First-principles data

Ni<sub>4</sub>AlSi (P-6m2, #187) by DFT (r2SCAN) -> calculated density 7.34 g/cc, decomposition energy ΔE<sub>d</sub> (compound minus competing phases) 53 meV atom⁻¹, cohesive energy 4.95 eV/atom, total density of states (TDOS) at E<sub>F</sub> 0.53 per eV per atom
Rb<sub>6</sub>OI<sub>2</sub> (Fm-3m, #225) by r²SCAN+rVV10 -> calculated density 3.18 g/cc, cohesive energy 2.26 eV/atom
NaMnVO<sub>4</sub> (Pnma, #62) by r²SCAN+U+rVV10 -> calculated density 3.75 g/cc, decomposition energy ΔE<sub>d</sub> (compound minus competing phases) -17 meV atom⁻¹
LuMg<sub>2</sub>AlTe<sub>5</sub> (R-3m, #166) by r²SCAN+rVV10 -> calculated density 5.51 g/cc, decomposition energy ΔE<sub>d</sub> (compound minus competing phases) 44 meV atom⁻¹, cohesive energy 3.72 eV/atom
lead bromide iodide (I4/m, #87) by r²SCAN+rVV10 -> calculated density 5.17 g/cc, decomposition energy ΔE<sub>d</sub> (compound minus competing phases) 53 meV atom⁻¹, cohesive energy 2.86 eV/atom
BaZnSi (P6<sub>3</sub>/mmc, #194) by DFT (r2SCAN) -> calculated density 4.75 g/cc, cohesive energy 3.19 eV/atom, total density of states (TDOS) at E<sub>F</sub> 0.22 per eV per atom
BaAuGa (P6<sub>3</sub>/mmc, #194) by DFT (r2SCAN) -> calculated density 7.86 g/cc, cohesive energy 3.42 eV/atom, total density of states (TDOS) at E<sub>F</sub> 0.86 per eV per atom
Li<sub>2</sub>SiAs<sub>2</sub> (I-42d, #122) by DFT (r2SCAN) -> calculated density 3.26 g/cc, cohesive energy 3.25 eV/atom